First-principles data

zircon (ZrSiO4), pair made of P incorporated on the Si sublattice and N incorporated on the O sublattice, charge 0, atom: P with 1 N at 1.56 Å and 3 O at 1.57 Å, part of the defect by PBEsol ΔSCF on r2SCAN geometries (remark: such values missed their lab check, which had only other elements) → P 2p binding energy minus that of phosphorus substituting for silicon in charge state +1 -1.29 eV
zinc-blende InP, pair made of Sn incorporated on the In sublattice and Cd incorporated on the In sublattice, charge 0, atom: P with 1 Sn at 2.50 Å, 2 In at 2.57 Å and 1 Cd at 2.58 Å, 2.5 Å from the defect by HSE06 ΔSCF on r2SCAN geometries (remark: such values missed their lab check, which had only other elements; one k-point can split like atoms by about 0.3 eV) → change in phosphorus 2p binding energy from its perfect-crystal value 0.12 eV
4H-SiC [P63mc], C on Si's site next to P on Si's site, 4H polytype, charge -1, on the Si site with 4 C at 1.88 to 1.89 Å, atom: P with 4 C at 1.70 to 1.84 Å, part of the defect by r2SCAN ΔSCF (remark: such values missed their lab check, which had only other elements) → P 2p binding energy minus that of phosphorus substituting for silicon in charge state +1 -1.30 eV, P 2p initial-state CLS vs. P_Si (q = +1) -1.31 eV, final-state component of the P 2p CLS (vs. P_Si with q = +1) 0.01 eV
zinc-blende GaP [F-43m], Si on Ga's site next to a vacancy of Ga, charge -2, atom: P with 1 Si at 2.22 Å and 2 Ga at 2.36 Å, 2.2 Å from the defect by HSE06 ΔSCF on r2SCAN geometries (remark: such values missed their lab check, which had only other elements; one k-point can split like atoms by about 0.3 eV) → change in phosphorus 2p binding energy from its perfect-crystal value -0.89 eV
HfSiO4 [No. 141], pair made of P incorporated on the Si sublattice and P incorporated on the Si sublattice, charge 0, atom: P with 3 O at 1.57 to 1.59 Å and 1 Si at 2.31 Å, part of the defect by PBEsol ΔSCF on r2SCAN geometries (remark: such values missed their lab check, which had only other elements) → P 2p binding energy minus that of phosphorus substituting for silicon in charge state +1 -2.31 eV